{"formula": "BiTeF", "sg": "P63mc", "xc": "PBEsol", "volume per atom [A^3/atom]": 27}
{"formula": "InBNSb", "sg": "R3m", "xc": "PET-OMat-S (machine-learned potential)", "volume per atom [A^3/atom]": 18}